gas-phase reaction MoO2(tBu-amd)2 + NH3 → MoO2(NH2)(tBu-amd) + HtBu-amd, tBu-amd: N,N'-di-tert-butylacetamidinato by ωB97M(2)//PBE0-D3(BJ) (remark: not checked against measurements) → reaction enthalpy at 298 K 46.9 kJ/mol
gas-phase reaction Rh(Me-amd)(CO)₂ + HCl → RhH(Me-amd)Cl(CO)₂, Me-amd: N,N'-dimethylacetamidinate by PW6B95-D3(BJ)//ωB97X-D3(BJ) (remark: the same calculation in ωB97M-V missed its lab check on transition metals' reaction enthalpies; a species has a lower, rearranged form; the path may end in a higher isomer of the product) → reaction enthalpy at 298 K -11.5 kJ/mol
gas-phase formation of HfHCl₃ and AlH₂Cl from HfCl₄ and AlH₃ via ligand exchange by ωB97M-V//ωB97X-D3(BJ) (remark: not checked against measurements) → reaction enthalpy at 298 K 31.8 kJ/mol, Gibbs energy of reaction at 100 °C and 1 bar 21.4 kJ/mol, Gibbs energy of reaction at 200 °C and 1 bar 18.4 kJ/mol, Gibbs energy of reaction at 300 °C and 1 bar 15.3 kJ/mol, Gibbs energy of reaction at 400 °C and 1 bar 12.2 kJ/mol
gas-phase reaction InH2(NHtBu) → InH + tBuNH2 by ωB97M(2)//PBE0-D3(BJ) (remark: not checked against measurements) → reaction enthalpy at 298 K 27.0 kJ/mol
gas-phase reaction CH3NHCH2CH2N(CH3)CH3 → CH3N(CH3)CH2CH2NCH2 + H2 by ωB97M-V//PBE0-D3(BJ) (remark: not checked against measurements) → reaction enthalpy at 298 K 102.6 kJ/mol
gas-phase reaction Si(NMe2)4 + NH3 → Si(NH2)(NMe2)3 + HNMe2 by r2SCAN-D4//PBE0-D3(BJ) (remark: not checked against measurements) → reaction enthalpy at 298 K 6.3 kJ/mol
gas-phase oxidative addition RhCp(CO) + SiH2Cl2 → RhH(SiHCl2)Cp(CO) by PBE0-D3(BJ)//ωB97X-D3(BJ) (remark: the same calculation in ωB97M-V missed its lab check on transition metals' reaction enthalpies) → reaction enthalpy at 298 K -236.5 kJ/mol
gas-phase reaction CuF → Cu + F by ωB97M-V//PBE0-D3(BJ) → reaction enthalpy at 298 K 414.4 kJ/mol
gas-phase reaction P(OtBu)3 + H2O → P(OH)(OtBu)2 + tBuOH by PBE0-D3(BJ) (remark: not checked against measurements) → reaction enthalpy at 298 K -2.0 kJ/mol, reaction entropy at 298 K and 1 bar 41 J/(mol K)
gas-phase oxidative addition Ir(acac)(CO) + N2H4 → Ir(acac)(NH2)2(CO), acac: acetylacetonate by ωB97M-V//ωB97X-D3(BJ) (remark: this method missed its lab check on transition metals' reaction enthalpies) → reaction enthalpy at 298 K -212.5 kJ/mol, Gibbs energy of reaction at 100 °C and 1 bar -148.3 kJ/mol, Gibbs energy of reaction at 200 °C and 1 bar -131.2 kJ/mol, Gibbs energy of reaction at 300 °C and 1 bar -114.5 kJ/mol, Gibbs energy of reaction at 400 °C and 1 bar -98.0 kJ/mol
the gas-phase reaction CH3CHCHC(CH3)O → CH3CHCHCO + CH3 by rev-vdW-DF2//PBE0-D3(BJ) → reaction enthalpy at 298 K 336.2 kJ/mol
CuCl + H₂O₂ → Cu(OOH) + HCl (gas-phase protonolysis) by r2SCAN-D4//ωB97X-D3(BJ) (remark: the same calculation in ωB97M-V missed its lab check on transition metals' reaction enthalpies) → reaction enthalpy at 298 K 97.0 kJ/mol
gas-phase reaction AlH(CH3)Br → Al(CH3) + HBr by CCSD(T)//PBE0-D3(BJ) (remark: the same calculation in ωB97M-V missed its lab check) → reaction enthalpy at 298 K 268.3 kJ/mol
gas-phase reaction B(NEtMe)3 + H2S → B(NEtMe)2(SH) + HNEtMe by PBE0-D3(BJ) (remark: not checked against measurements) → reaction enthalpy at 298 K 14.3 kJ/mol, reaction entropy at 298 K and 1 bar 42 J/(mol K)
gas-phase reaction Hf(N(CH3)2)3Cp + SiH3NHSiH3 → Hf(N(SiH3)2)(N(CH3)2)3 + CpH, second reactant: a molecular model of an imide bridge; surface modeled: silicon nitride by PBE0-D3(BJ)//ωB97X-D3(BJ) (remark: not checked against measurements) → reaction enthalpy at 298 K 45.5 kJ/mol
gas-phase reaction TeH(OEt) → TeH(OH) + C2H4 by ωB97M(2)//PBE0-D3(BJ) (remark: not checked against measurements) → reaction enthalpy at 298 K 65.8 kJ/mol